At the PBEsol ΔSCF on r2SCAN+rVV10 geometries level, a C atom (in C11H13Hf; bonded to 2 C and Hf, and to 2 Mo of the surface) of reacted HfCp2Me2 (split into C11H13Hf (on Mo) and CH3 (on Mo)) on adsorbate-free Mo (110) facet (surface concentration Γ = 0.89 nm⁻²) (remark: its lab check passed, but had no case like this; other products may be lower) shows a C 1s core-electron binding energy (CEBE) from E_F on a scale anchored to one measured line of 284.32 eV. At the HSE06 ΔSCF on r2SCAN+rVV10 geometries level, a C atom (bonded to N and 2 C; C-N 1.38 Å, C-C 1.40 Å) of intact adsorbed benzotriazole on dehydrated a-SiO₂ surface carrying free OH groups (1.4 per nm²) alongside strained, exposed Si atoms (surface concentration Γ = 0.69 nm⁻²) (remark: its lab check passed, but had no case like this; one small patch, and a learned potential made the glass; the surface is metastable, as it has a lower form) shows a C 1s binding energy (referenced to the vacuum level of the adsorbate-free surface, calibrated to one measured line) of 292.81 eV. According to PBEsol ΔSCF on r2SCAN+rVV10 geometries, a C atom (bonded to 2 F and 2 C; one of 4 alike) of intact adsorbed octafluorocyclobutane on clean m-HfO₂(1̄11) (surface concentration Γ = 0.76 nm⁻²) (remark: its lab check passed, but had no case like this) has a C 1s binding energy (referenced to the vacuum level of the adsorbate-free surface, calibrated to one measured line) of 296.59 eV. At the RPBE ΔSCF on r2SCAN+rVV10 geometries level, a C atom (in C8H13Pt; bonded to 3 C and Pt) of the adsorbed product of the step Pt(MeCp)Me3 → Pt(MeCp)Me2* + Me* on (0001) face of ruthenium with 25% of its hcp hollows filled by oxygen in a 2×2 superstructure (surface concentration Γ = 0.99 nm⁻²) (remark: its lab check passed, but had no case like this; the product may have lower forms) shows a C 1s core-electron binding energy (CEBE) from E_F on a scale anchored to one measured line of 284.80 eV. According to RPBE ΔSCF on r2SCAN+rVV10 geometries, a C atom (bonded to H and 2 C; one of 4 alike) of intact adsorbed benzotriazole on Ir(111) with a quarter monolayer of O adsorbed at fcc hollows in a (2×2) pattern (surface concentration Γ = 0.98 nm⁻²) (remark: its lab check passed, but had no case like this; a charge-transfer final state, so the main line may lie higher) has a C 1s core-electron binding energy (CEBE) from E_F on a scale anchored to one measured line of 284.37 eV. According to PBEsol ΔSCF on r2SCAN+rVV10 geometries, a C atom (bonded to 2 H, C and Al; C-C 1.52 Å, C-Al 2.03 Å) of intact adsorbed AlEt3 on bare (100)-oriented silicon surface with asymmetric dimers in a primitive (2×2) pattern (surface concentration Γ = 0.85 nm⁻²) (remark: its lab check passed, but had no case like this; at best metastable, as a reacted form is lower) has a C 1s binding energy (referenced to the vacuum level of the adsorbate-free surface, calibrated to one measured line) of 288.10 eV.